First-principles data

Fe$_{3}$Co$_{4}$Ga (space group P4/mmm), neutral Ga$_{Fe}$ defect (site 3 of 3), 32-atom cell by r2SCAN+rVV10 → electronic DOS in a window of about ±0.4 eV centered on the Fermi energy 0.291 states/eV per atom, spin polarisation near the Fermi level 10.84 %, net spin magnetisation per cell 54.95 μ_B, largest local magnetic moment (spin contribution) 3.046 μ_B
Co$_{3}$Pd$_{2}$Ni$_{3}$ (space group P3m1), Ag$_{Ni}$ defect (site 3 of 3), 16.7% Ag by HSE06 (remark: doubtful: the cell isn't fully relaxed) → electronic DOS in a window of about ±0.4 eV centered on the Fermi energy 0.391 states/eV per atom, spin polarisation near the Fermi level -37.06 %, net spin magnetisation per cell 17.5 μ_B, largest local magnetic moment (spin contribution) 2.239 μ_B
Al4Zr2C5 (space group R-3m), Pt substituting for Al (site 2 of 2), 6.25% Pt by HSE12s → electronic DOS in a window of about ±0.4 eV centered on the Fermi energy 0.126 states/eV per atom
Co$_{2}$Cu$_{5}$Al$_{5}$ (space group P3m1), Pt$_{Co}$ defect (next to 6 Al and 6 Co), 16.7% Pt by r²SCAN → electronic DOS in a window of about ±0.4 eV centered on the Fermi energy 0.387 states/eV per atom, spin polarisation near the Fermi level -13.60 %, net spin magnetisation per cell 6.122 μ_B, largest local magnetic moment (spin contribution) 1.444 μ_B
Ti$_{5}$Ge (space group C2/m), Ta$_{Ti}$ defect (site 1 of 3), 1 in 30 by optB88-vdW → electronic DOS in a window of about ±0.4 eV centered on the Fermi energy 1.284 states/eV per atom
Sc$_{4}$PAsBi$_{2}$ (space group P2/m) by PBEsol → electronic DOS in a window of about ±0.4 eV centered on the Fermi energy 0.397 states/eV per atom
MgPd4In3 (space group I4/mmm), Al substituting for Mg, 1 in 4 by r²SCAN → electronic DOS in a window of about ±0.4 eV centered on the Fermi energy 0.315 states/eV per atom
Co$_{2}$Al$_{3}$ (space group P$\bar{3}$m1) by TPSS → electronic DOS in a window of about ±0.4 eV centered on the Fermi energy 0.735 states/eV per atom
Fr2AgF6 (space group Fm-3m), Zn substituting for Ag, 1 in 4 by PBEsol (remark: doubtful: a missing or small moment may come from starting with too little spin, or none) → electronic DOS in a window of about ±0.4 eV centered on the Fermi energy 0.602 states/eV per atom
HfSb2 (space group P4/nmm), neutral Sb-on-Hf antisite, 24-atom cell by optB88-vdW → electronic DOS in a window of about ±0.4 eV centered on the Fermi energy 0.389 states/eV per atom
Ba3LaAu4 (space group P4/mmm), Pt substituting for Au (8-fold site), 1 in 16 by r²SCAN → electronic DOS in a window of about ±0.4 eV centered on the Fermi energy 0.711 states/eV per atom
Sr3Mn2FeO9 (space group P3m1) by r2SCAN+rVV10 → electronic DOS in a window of about ±0.4 eV centered on the Fermi energy 0.217 states/eV per atom, spin polarisation near the Fermi level 53.40 %, largest local magnetic moment (spin contribution) 3.197 μ_B
Ca$_{2}$Pd$_{2}$Cu$_{4}$P$_{5}$ (space group I4/mmm), neutral V$_{Ca}$ defect, 26-atom cell by MS0 → electronic DOS in a window of about ±0.4 eV centered on the Fermi energy 0.347 states/eV per atom
Pt$_{3}$PdNi$_{7}$ (space group P1) by LDA → electronic DOS in a window of about ±0.4 eV centered on the Fermi energy 1.597 states/eV per atom, spin polarisation near the Fermi level -46.73 %, largest local magnetic moment (spin contribution) 0.675 μ_B
Sc$_{4}$InS$_{2}$ (space group Cmcm) by r²SCAN → electronic DOS in a window of about ±0.4 eV centered on the Fermi energy 0.601 states/eV per atom
Zr$_{8}$Ga$_{4}$CN$_{3}$ (space group P$\bar{3}$m1), neutral C$_{i}$ defect, 48-atom cell by PBEsol → electronic DOS in a window of about ±0.4 eV centered on the Fermi energy 0.384 states/eV per atom
Y$_{4}$RhAl (space group F$\bar{4}$3m), Au$_{Rh}$ defect, 1 in 4 by PBEsol → electronic DOS in a window of about ±0.4 eV centered on the Fermi energy 0.907 states/eV per atom
Nb$_{4}$PtRh$_{11}$ (space group I4/mmm) by MS-B86bl (remark: doubtful: the average over energy may be far from the value at the Fermi level itself, and can even change the other way) → electronic DOS in a window of about ±0.4 eV centered on the Fermi energy 0.537 states/eV per atom
TiV$_{5}$W$_{2}$ (space group I4/mmm), Hf$_{Ti}$ defect, 1 in 4 by PBEsol → electronic DOS in a window of about ±0.4 eV centered on the Fermi energy 1.378 states/eV per atom
NiCo$_{2}$Ge$_{2}$ (space group Pmma), As$_{Ge}$ defect (9-fold site), 1 in 12 by LDA → electronic DOS in a window of about ±0.4 eV centered on the Fermi energy 0.731 states/eV per atom
Ti$_{2}$Ag (space group I4/mmm), Pt$_{Ti}$ defect, 1 in 18 by r2SCAN+rVV10 → electronic DOS in a window of about ±0.4 eV centered on the Fermi energy 0.795 states/eV per atom
MgSc$_{2}$RuC (space group P4/mmm) by r2SCAN+SOC → electronic DOS in a window of about ±0.4 eV centered on the Fermi energy 0.356 states/eV per atom
Sr$_{2}$Pt$_{2}$Sn (space group P$\bar{1}$) by r²SCAN → electronic DOS in a window of about ±0.4 eV centered on the Fermi energy 0.460 states/eV per atom
Ti$_{4}$WRu$_{3}$ (space group P4/mmm), Zr$_{Ti}$ defect (8-fold site), 1 in 16 by r²SCAN → electronic DOS in a window of about ±0.4 eV centered on the Fermi energy 0.525 states/eV per atom